- glassy CaMgSi2O6, reaction Ca-O + H2 → Ca-H + H-O of one molecule with one Ca-O bond, at one 2.47 Å bond picked as typical, with the attacked Ca bonded to 5 O, and the leaving O to 1 Si, 2 Mg and 1 Ca at angles of 92°, 97° and 117° to the bond, before the molecule comes: r2SCAN+rVV10 (remark: a learned potential made the glass) partial charge of the attacked calcium from Bader analysis 1.63 e, net Bader charge on the departing O -1.63 e